KInS3H3 (space group R-3, no. 148) / r2SCAN+rVV10 / average volume per atom: 22.2 Å3/atom
Cu3La4LiO4Se4 (space group P-42m, no. 111), (112) slab / DFT-r2SCAN / surface energy per unit area: 0.63 J m-2
YBaGe (space group Pnma, no. 62), (001) slab / DFT-r2SCAN / work function φ: 2.17 eV
TiGeO4 (space group Cmcm, no. 63) / DFT-HSE06 / theoretical band-gap energy: 3.11 eV
Cd4Ir9Co2Ta3 (space group Cmmm, no. 65) / DFT-r2SCAN / net spin moment: 0.00 μ_B/atom
Bi3Na2RbTe3S3 (space group C2/m, no. 12) / r2SCAN+rVV10 / E_f: -0.72 eV/atom
Zn13K2Te14 (space group P-4m2, no. 115) / r2SCAN+rVV10 / mean specific surface energy of the Wulff polyhedron: 0.34 J m-2 / largest {hkl} Wulff area fraction: 37 % / flatness of the equilibrium crystal habit: 1.95 / Wulff shape elongation: 1 / sphericity of the Wulff shape: 0.85 / formation energy of a 5 nm nanoparticle: -0.506 eV/atom
BeOsSi (space group Fdd2, no. 43) / DFT-r2SCAN / average volume per atom: 11.3 Å3/atom